compound & symmetry & system & measured & method & remark & result \\
\hline
Ge1 Pd1 Pt3 Si3 & Pm, No. 6 & +1% (010) biaxial strain, out-of-plane dimension fixed & - & DFT (PBEsol) & - & density of states N(E) averaged over approximately E_F ± 0.2 eV 0.249 states/eV per atom; total energy per atom referenced to zero strain 3.378 meV atom⁻¹; average in-plane normal stress (+ tensile, − compressive) 3.722 GPa \\
Ni1 Sb1 Yb1 & F4̄3m, No. 216 & - & - & DFT (PBEsol) & - & density of states N(E) averaged over approximately E_F ± 0.2 eV 0.999 states/eV per atom; ⟨v_F⟩ 3.122 10⁵ m/s; polycrystalline shear modulus in the Voigt-Reuss-Hill approximation 38.61 GPa; polycrystalline Young's modulus (Hill) 99.89 GPa; elastic stiffness constant C11 171.9 GPa; elastic stiffness constant C12 35.00 GPa \\
L12 Fe₃Pt & Pm3̄m, No. 221 & under biaxial strain of +2% in the (001) plane & unstrained Fe3Pt (ordered fcc, Pm-3m): ordered moment 2.7 μB (for Fe) & DFT (PBE) & - & density of states N(E) averaged over approximately E_F ± 0.2 eV 1.040 states/eV per atom; ⟨v_F⟩ 2.892 10⁵ m/s; spin polarization near E_F -65.73 %; maximum site-projected spin moment 2.726 μB; total energy per atom referenced to zero strain 0.532 meV atom⁻¹; average in-plane normal stress (+ tensile, − compressive) 0.200 GPa \\
Al1 Pb2 & I4/mmm, No. 139 & - & - & DFT (PBEsol) & - & density of states N(E) averaged over approximately E_F ± 0.2 eV 0.597 states/eV per atom \\
TiMoAl4 & Amm2 & +1% biaxial strain in the (010) plane & - & DFT (PBEsol) & - & density of states N(E) averaged over approximately E_F ± 0.2 eV 0.648 states/eV per atom; total energy per atom referenced to zero strain 1.708 meV atom⁻¹; average in-plane normal stress (+ tensile, − compressive) 1.883 GPa \\
RuAl2Co & Fm-3m & at 10 GPa & - & DFT (PBE) & - & density of states N(E) averaged over approximately E_F ± 0.2 eV 0.480 states/eV per atom; ⟨v_F⟩ 4.930 10⁵ m/s \\
Al2Pb & Fm-3m & - & - & PW91 & doubtful & density of states N(E) averaged over approximately E_F ± 0.2 eV 0.256 states/eV per atom \\
TaSn2S6 & P-3m1 & at 3 GPa & - & rev-vdW-DF2 & - & density of states N(E) averaged over approximately E_F ± 0.2 eV 0.225 states/eV per atom \\
Al1 C1 Sc1 V1 & P6̄m2, No. 187 & -2% [112̄0] uniaxial strain & - & DFT (PBEsol) & - & density of states N(E) averaged over approximately E_F ± 0.2 eV 0.513 states/eV per atom; total energy per atom referenced to zero strain 4.012 meV atom⁻¹; axial stress under uniaxial loading (tensile positive) -4.598 GPa \\
ordered W₀.₅Mo₀.₅Ge₀.₅Si₁.₅ & P4mm, No. 99 & under biaxial strain of +2% in the (001) plane & - & r2SCAN meta-GGA & - & density of states N(E) averaged over approximately E_F ± 0.2 eV 0.083 states/eV per atom; total energy per atom referenced to zero strain 16.00 meV atom⁻¹; average in-plane normal stress (+ tensile, − compressive) 9.010 GPa \\
La1 Si4 Zr3 & Pm, No. 6 & under biaxial strain of -1.5% in the (001) plane & - & DFT (PBE) & - & density of states N(E) averaged over approximately E_F ± 0.2 eV 0.452 states/eV per atom; total energy per atom referenced to zero strain 5.267 meV atom⁻¹; average in-plane normal stress (+ tensile, − compressive) -2.889 GPa \\
Nb₂AlC MAX phase & P6₃/mmc, No. 194 & - & - & AM05 & - & density of states N(E) averaged over approximately E_F ± 0.2 eV 0.391 states/eV per atom \\
ordered Nb₀.₅Ta₀.₅Si & Pmm2, No. 25 & -2% [001] uniaxial strain & - & DFT (PBE) & - & density of states N(E) averaged over approximately E_F ± 0.2 eV 0.392 states/eV per atom; ⟨v_F⟩ 6.781 10⁵ m/s; total energy per atom referenced to zero strain 3.266 meV atom⁻¹; axial stress under uniaxial loading (tensile positive) -3.295 GPa \\
Co1 Ge2 Ni1 & Pmc2₁, No. 26 & under biaxial strain of +1% in the (100) plane & - & DFT (PBE) & - & density of states N(E) averaged over approximately E_F ± 0.2 eV 0.397 states/eV per atom; total energy per atom referenced to zero strain 1.136 meV atom⁻¹; average in-plane normal stress (+ tensile, − compressive) 1.040 GPa \\
Zr2N & P42/mnm & +1.2% uniaxial strain along [001] & - & DFT (PBEsol) & - & density of states N(E) averaged over approximately E_F ± 0.2 eV 0.521 states/eV per atom; total energy per atom referenced to zero strain 2.197 meV atom⁻¹; axial stress under uniaxial loading (tensile positive) 3.820 GPa \\
ZrTaCSi & R3m & at 3 GPa & - & DFT (PBE) & - & density of states N(E) averaged over approximately E_F ± 0.2 eV 0.631 states/eV per atom; ⟨v_F⟩ 4.127 10⁵ m/s \\
As1 In1 P1 Sb1 & Pmm2, No. 25 & - & - & DFT (PBEsol) & - & density of states N(E) averaged over approximately E_F ± 0.2 eV 0.294 states/eV per atom; ⟨v_F⟩ 7.366 10⁵ m/s \\
IrPdGe & P4/nmm & - & - & DFT (PBE) & - & density of states N(E) averaged over approximately E_F ± 0.2 eV 0.672 states/eV per atom \\
Ag3 Au1 & Cmmm, No. 65 & +3% [001] uniaxial strain & - & DFT-LDA & - & density of states N(E) averaged over approximately E_F ± 0.2 eV 0.283 states/eV per atom \\
molybdenum monocarbide & P6₃/mmc, No. 194 & - & - & optB88-vdW & - & density of states N(E) averaged over approximately E_F ± 0.2 eV 0.337 states/eV per atom \\
Pt1 S1 Se1 & P6̄m2, No. 187 & - & - & LDA (VWN) & - & density of states N(E) averaged over approximately E_F ± 0.2 eV 0.575 states/eV per atom \\
Al1 Be1 & Pm3̄m, No. 221 & - & - & DFT-LDA & - & density of states N(E) averaged over approximately E_F ± 0.2 eV 0.327 states/eV per atom; ⟨v_F⟩ 13.62 10⁵ m/s; E − E(P6̄m2) -47.52 meV atom⁻¹ \\
rock-salt zirconium(III) nitride & - & - & - & r2SCAN meta-GGA & - & density of states N(E) averaged over approximately E_F ± 0.2 eV 0.324 states/eV per atom; ⟨v_F⟩ 10.47 10⁵ m/s \\
Fe2 Ni3 Pd1 Pt2 & Pmm2, No. 25 & - & - & r2SCAN meta-GGA & - & density of states N(E) averaged over approximately E_F ± 0.2 eV 0.584 states/eV per atom; spin polarization near E_F -54.66 %; maximum site-projected spin moment 3.365 μB \\
Mo2 N3 Ta1 & P3̄m1, No. 164 & under 1.5 GPa & - & DFT (PBE) & - & density of states N(E) averaged over approximately E_F ± 0.2 eV 0.561 states/eV per atom \\
CoNi3GeSi3 & Pm & - & - & BLYP & - & density of states N(E) averaged over approximately E_F ± 0.2 eV 0.341 states/eV per atom \\
Pt2 Se6 Ta1 & P3̄m1, No. 164 & - & - & rev-vdW-DF2 & - & density of states N(E) averaged over approximately E_F ± 0.2 eV 0.317 states/eV per atom \\
C1 N1 Nb1 Ta1 & Pm, No. 6 & - & - & DFT-LDA & - & density of states N(E) averaged over approximately E_F ± 0.2 eV 0.591 states/eV per atom \\
Cd4S2SeTe & Pm & - & - & DFT-LDA & - & density of states N(E) averaged over approximately E_F ± 0.2 eV 0.143 states/eV per atom \\
Ga1 Li2 Sr1 & R3̄m, No. 166 & - & - & DFT (PBEsol) & - & density of states N(E) averaged over approximately E_F ± 0.2 eV 0.588 states/eV per atom; ⟨v_F⟩ 4.057 10⁵ m/s \\
cubic PbVO3 & Pm-3m & - & - & DFT-LDA & doubtful: a missing or small moment may come from starting with too little spin, or none & density of states N(E) averaged over approximately E_F ± 0.2 eV 0.374 states/eV per atom; maximum site-projected spin moment 0.000 μB \\
C1 Ge1 Si1 Sn1 & Cm, No. 8 & under 10 GPa & - & AM05 & - & density of states N(E) averaged over approximately E_F ± 0.2 eV 0.312 states/eV per atom \\